First-principles data

Hg$_{2}$B (P-3m1) / PBEsol / V/N 17.6 Å³/atom